Simulation summary

compound, symmetry, method, remark, average electron effective mass [m0]
GaAl2BAs4, "P3m1, trigonal", r²SCAN-L, doubtful: the gap is so narrow that the bands may be inverted, 0.09